Simulation summary

Formula & Space group & Case & Theory & Remark & Result \\
\hline
NbRu & P-6m2 & on the lattice of MoRu & DFT (PBEsol) & - & average DOS within approximately ±0.2 eV of the Fermi level 1.036 states/eV per atom; avg. Fermi velocity v$_F$ 4.630 10⁵ m/s \\
NbSbBr & P3m1 & +1% biaxial strain in the (0001) plane, other dimensions held & WC & - & average DOS within approximately ±0.2 eV of the Fermi level 0.755 states/eV per atom; avg. Fermi velocity v$_F$ 3.313 10⁵ m/s \\
TiZrN2 & P4/mmm & - & DFT (r2SCAN) & - & average DOS within approximately ±0.2 eV of the Fermi level 0.413 states/eV per atom; avg. Fermi velocity v$_F$ 7.393 10⁵ m/s \\
CoBi$_2$GeO$_6$ & R3 & -0.75% biaxial strain in the (0001) plane & DFT (LDA) & - & average DOS within approximately ±0.2 eV of the Fermi level 0.627 states/eV per atom; spin polarisation of the electronic states near the Fermi level -99.53 %; maximum spin magnetic moment on a single atom 2.474 μ_B; energy relative to the unstrained structure 1.423 meV atom⁻¹; mean in-plane stress σ$_∥$ (positive = tensile) -2.355 GPa \\
Hf2Zr2CN3 & R3m & - & r²SCAN+rVV10 & - & average DOS within approximately ±0.2 eV of the Fermi level 0.271 states/eV per atom \\
TiCoNiGa & P4mm & - & DFT (r2SCAN) & - & average DOS within approximately ±0.2 eV of the Fermi level 0.424 states/eV per atom; avg. Fermi velocity v$_F$ 4.012 10⁵ m/s; spin polarisation of the electronic states near the Fermi level 26.81 %; maximum spin magnetic moment on a single atom 1.297 μ_B \\
TaVMoSi6 & P2 & +2.4% biaxial strain in the (001) plane, other dimensions held & DFT (r2SCAN) & - & average DOS within approximately ±0.2 eV of the Fermi level 0.411 states/eV per atom \\
tetragonal BaFe2As2 & I4/mmm & +2.4% biaxial strain in the (001) plane, other dimensions held & DFT (PBEsol) & - & average DOS within approximately ±0.2 eV of the Fermi level 0.626 states/eV per atom; energy relative to the unstrained structure 13.54 meV atom⁻¹; mean in-plane stress σ$_∥$ (positive = tensile) 4.689 GPa \\
lithium lead nitride LiPbN & P4$_2$/mmc & at 6 GPa & DFT (PBE) & - & average DOS within approximately ±0.2 eV of the Fermi level 0.239 states/eV per atom \\
1T-PtSe$_2$ & P$\bar{3}$m1 & - & rev-vdW-DF2 & doubtful & average DOS within approximately ±0.2 eV of the Fermi level 0.241 states/eV per atom; avg. Fermi velocity v$_F$ 3.977 10⁵ m/s \\
HfSnSe$_2$Te$_2$ & - & nanosheet, +4% uniaxial strain in its plane, at right angles to a shortest lattice vector & DFT (r2SCAN) & - & average DOS within approximately ±0.2 eV of the Fermi level 0.175 states/eV per atom \\
K2TaCl6 & Fm-3m & - & DFT (r2SCAN) & - & average DOS within approximately ±0.2 eV of the Fermi level 0.838 states/eV per atom \\
Si$_4$GeC$_2$Sn & Pm & +1.5% biaxial strain in the (100) plane & DFT (PBEsol) & - & average DOS within approximately ±0.2 eV of the Fermi level 0.260 states/eV per atom \\
Ba2FeNbO6 & P4/mmm & - & DFT (PBEsol) & - & average DOS within approximately ±0.2 eV of the Fermi level 0.258 states/eV per atom; spin polarisation of the electronic states near the Fermi level -44.23 %; maximum spin magnetic moment on a single atom 3.317 μ_B \\
intermetallic RuCoAl$_2$ & P4/mmm & - & DFT (PBEsol) & - & average DOS within approximately ±0.2 eV of the Fermi level 0.588 states/eV per atom; avg. Fermi velocity v$_F$ 3.834 10⁵ m/s; VRH shear modulus G 117.4 GPa; VRH Young's modulus 295.4 GPa; C$_{11}$ 321.0 GPa; C$_{12}$ 135.8 GPa \\
Hf2VCN2 & Immm & +2.4% biaxial strain in the (001) plane & DFT (LDA) & doubtful & average DOS within approximately ±0.2 eV of the Fermi level 0.500 states/eV per atom \\